First-principles data

Hg8S3Se3Te2 in P3m1 | Stillinger-Weber (force field) | VRH shear modulus G: 17.56 GPa | modulus of elasticity (Hill average): 47.39 GPa | stiffness matrix element C11: 74.19 GPa | stiffness matrix element C12: 41.42 GPa | stiffness matrix element C13: 39.32 GPa | stiffness matrix element C33: 85.15 GPa
ZnMg₂ in R32 | DFT-PBE | volume: 19.7 Å³/atom